PET-MAD-S 1.6 (machine-learned potential) gives Cd4HgSTe4 (R3m, No. 160) a compression modulus of 41 GPa.
GGA-PBEsol gives B2O6SrY (R-3, No. 148) (remark: doubtful: the average over energy may be far from the value at the Fermi level itself, and can even change the other way) a near-Fermi-level density of states (DOS, window half-width ≈ 0.2 eV) of 0.795 states/eV per atom.
PET-MAD-S 1.6 (machine-learned potential) gives C3Si3Sn2 (Pm, No. 6) ((100)-plane biaxial strain: -0.5%) a minimum optical phonon frequency ω_min at the Γ point (imaginary modes negative) of 57.40 cm^-1.
GGA-PBEsol gives B2Ru (Pmmn, No. 59) (under biaxial strain of +1% in the (100) plane, other dimensions fixed) (remark: without LO-TO splitting) an ω_max(Γ) of 818 cm^-1.
DD-RSH-CAM gives GeInS3 (P-31m, No. 162) a calculated E_gap of 2.2 eV.
HSEsol predicts that Li4RaSb2 (R-3m, No. 166) ((0001)-plane biaxial strain: +1%) has a calculated E_gap of 1.0 eV.
HSE gives BrCl5InLiNa2 (P1, No. 1) (remark: doubtful: it includes the strain energy of another functional's geometry) an E_mix (ref. Na2LiInBr6 and Na2LiInCl6, both R3) of 1.780 meV per atom.
WC predicts that LaCuS2 (P3m1) (at 2 GPa) has a calculated smallest direct gap of 1.788 eV.
GGA-PBEsol predicts that Cl4GeNa2 (Cmmm, No. 65) (remark: doubtful) has an electron band mass of 0.70 m_e.
HSE gives anti-rutile NTi2 (-1.5% [110] uniaxial strain) a minimum optical phonon frequency ω_min at the Γ point (imaginary modes negative) of 75.74 cm^-1.
r²SCAN gives Au3Sn4 (C2/m, No. 12) a minimum optical phonon frequency ω_min at the Γ point (imaginary modes negative) of 25.74 cm^-1.
r2SCAN+D4 predicts that BeCdSe4Zn2 (P-42m, No. 111) has a ΔHf of -0.8 eV per atom.
HISS predicts that TaP (Pnma) has a minimum optical phonon frequency ω_min at the Γ point (imaginary modes negative) of 95.55 cm^-1.
HSE gives CHfN3Ti3 (Pm-3m, No. 221) a ΔHf of -1.6 eV per atom.
r²SCAN gives MoO6RbSe (P312, No. 149) (uniaxial [11-20] strain of +3%, laterally clamped) a near-Fermi-level density of states (DOS, window half-width ≈ 0.2 eV) of 0.187 states/eV per atom, an energy relative to the unstrained structure of 6.397 meV per atom and a σ (uniaxial, tension positive) of 4.622 GPa.
MACE-MPA-0 (machine-learned potential) predicts that Al4CuMg (C2/m, No. 12) has a ΔHf of 0.0 eV per atom.
DFT-LDA predicts that Hg2Se3Zn (P3m1, No. 156) (at a pressure of 2 GPa) has an atomic volume of 25 Å³ per atom.
HSEsol+SOC gives AlBaPdZn (R3m, No. 160) a calculated E_gap of 0.0 eV.
RS-DDH predicts that chalcopyrite CuGaTe2 (uniaxial [001] strain of +1.5%, laterally clamped) has a calculated smallest direct gap of 0.972 eV. In experiments on unstrained CuGaTe2 (chalcopyrite, I-42d), the band gap is 1.2 eV (300 K).
BEEF-vdW gives HgS2Zn (Cm, No. 8) an electron band mass of 0.08 m_e.
r²SCAN predicts that Ir2VZn (P4/mmm, No. 123) (at a pressure of 4 GPa) has a unit-cell parameter a of 2.814 Å, a unit-cell edge length c of 6.801 Å, a volumetric mass density of 15.44 g/cm3, an average nearest-neighbor distance of 2.601 Å, a shortest bond length from Zn to its first coordination sphere of 2.650 Å and a d_max from Zn to its first coordination shell of 2.814 Å.
r2SCAN+D4 gives Ga4Se3Te3 (P1, No. 1) (at a pressure of 8 GPa) a relative permittivity εr (electronic contribution, averaged over directions) of 9.346 and a n∞ (orientational average) of 3.057.
revTPSS gives Ir2O8RuV (Immm, No. 71) (remark: doubtful: it includes the strain energy of another functional's geometry) an E_mix (ref. RuIrO4 and VIrO4, both Cmmm) of 2.529 meV per atom.
WC gives MoNV (P4/nmm, No. 129) (constrained to the TaMoN lattice) a near-Fermi-level density of states (DOS, window half-width ≈ 0.2 eV) of 0.853 states/eV per atom.
r²SCAN gives MgZrN2 (R-3m) (-2% biaxial strain in the (0001) plane) a unit-cell parameter a of 3.148 Å, a unit-cell edge length c of 15.48 Å, a volumetric mass density of 5.381 g/cm3, an average nearest-neighbor distance of 2.216 Å, a shortest bond length from Zr to its first coordination sphere of 2.203 Å and a d_max from Zr to its first coordination shell of 2.203 Å.
GGA-PBEsol gives InNi5 (Cmmm, No. 65) a minimum optical phonon frequency ω_min at the Γ point (imaginary modes negative) of 130.6 cm^-1.
r²SCAN gives B33 NiTi (Cmcm) (-1.5% biaxial strain in the (001) plane, other dimensions held) (remark: without LO-TO splitting) an ω_max(Γ) of 274 cm^-1.
GGA-PBEsol predicts that At3CaCs (P63/mmc, No. 194) has an orientationally averaged effective hole mass (harmonic average) of 0.757 m_e, an elastic modulus C11 of 22.24 GPa, an elastic modulus C12 of 8.13 GPa, an elastic modulus C13 of 4.27 GPa and an elastic modulus C33 of 20.31 GPa.
revTPSS gives D022 Al3Nb (-1.5% [100] uniaxial strain) an atomic volume of 16 Å³ per atom.
r2SCAN+rVV10 predicts that Cl6InMgRb (P312, No. 149) has a ΔHf of -1.9 eV per atom.
r2SCAN+SOC gives Ag3Bi4ZnZr4 (I4mm, No. 107) a near-Fermi-level density of states (DOS, window half-width ≈ 0.4 eV) of 0.727 states/eV per atom.
GGA-PBEsol gives BaINSr (P-3m1, No. 164) (remark: without LO-TO splitting) an ω_max(Γ) of 402 cm^-1.